DFT results

crystal & symmetry & theory & result & experimental value \\
\hline
double perovskite ReCoCa₂O₆ & - & r2SCAN+U & Bader volume averaged over Ca sites 11.3 Å³; Bader volume averaged over Co sites 9.0 Å³; Bader volume averaged over Re sites 9.2 Å³; Bader volume averaged over O sites 12.5 Å³ & - \\
TlUTe2Cl & P21/m & r2SCAN+rVV10 shifted to the HSE06 gap & calculated excess of the optical onset over the energy gap 0.14 eV; direct optical absorption onset E_onset at 10 μm⁻¹ 2.61 eV; direct optical absorption coefficient α at λ = 589 nm 4.6 per μm; η_max of an ideal 0.5 μm thick solar cell (direct transitions only) 22.8 % & - \\
VNaK₂F₆ & R3̄m, rhombohedral & r2SCAN+U & avg. Bader charge (K) 0.90 e; avg. Bader charge (Na) 0.90 e; avg. Bader charge (V) 2.11 e; avg. Bader charge (F) -0.80 e & - \\
PaCu₃Cs₂Cl₁₂ & R3̄m, rhombohedral & r2SCAN+U+rVV10 & total magnetic moment per atom 0.00 μB/atom & - \\
CuSc₂Si & Amm2, orthorhombic & r²SCAN & Bader volume averaged over Sc sites 12.0 Å³; Bader volume averaged over Cu sites 23.1 Å³; Bader volume averaged over Si sites 26.0 Å³ & - \\
IrLa₂Cl & R3̄m, rhombohedral & r2SCAN+rVV10 & reflectance dip wavelength 570 nm; reflectance R(λ_dip) 19 % & - \\
hexagonal BiRb₃ & P6₃/mmc, hexagonal & r2SCAN+rVV10 & shear modulus of elasticity 5.5 GPa; Young's modulus E 14.2 GPa; Poisson ratio (ν) 0.28; crystallographic density D_x 3.84 g cm⁻³; bulk modulus (K) 10.9 GPa; A^U 0.85 & BiRb3 (cubic, Fm-3m): density = 4.27 g/cm³ (X-ray density) \\
TaPd4Au4 & I4/mmm & r²SCAN & calculated band gap with SOC 0.00 eV & - \\
PbDy₃C & Pm3̄m, cubic & r²SCAN & avg. Bader charge (Dy) 1.44 e; avg. Bader charge (Pb) -2.07 e; avg. Bader charge (C) -2.24 e & - \\
BiPd₅Mg₆ & Immm, orthorhombic & r²SCAN & V/N 17.2 Å^3/atom & - \\
Ga₃Cu₂Pd & Pmc2₁, orthorhombic & r²SCAN & electron occupation of the 4p subshell per gallium atom 2.2; centroid of the occupied Ga 4p PDOS (E_F = 0) -4.15 eV & - \\
MgCaP & I4/mmm, tetragonal & r²SCAN & avg. Bader charge (Ca) 1.37 e; avg. Bader charge (Mg) 1.50 e; avg. Bader charge (P) -2.35 e & - \\
Zr2CoRhSb2 & Pm & r²SCAN & hole effective mass along [010] 0.61 m_0; valence-band hole effective mass at an angle of 3° to a 0.76 m_0; hole mass 3° off the ab-plane normal 5.0 m_0 & - \\
C₁₅H₁₇ClO & P2₁, monoclinic & r2SCAN+rVV10 & electron occupation of the 3p subshell per chlorine atom 5.1; occupied Cl 3p band center relative to the valence band maximum -3.21 eV & - \\
CrBa₂N₃ & P1̄, triclinic & r2SCAN shifted to the HSE06 gap & calculated excess of the optical onset over the energy gap 0.11 eV; direct optical absorption onset E_onset at 10 μm⁻¹ 2.16 eV; direct optical absorption coefficient α at λ = 589 nm 7.6 per μm; η_max of an ideal 0.5 μm thick solar cell (direct transitions only) 25.7 % & - \\
SnPd₄As & Pnma, orthorhombic & r²SCAN & ρλ along the worst axis 23.4 ×10⁻¹⁶ Ω m² & - \\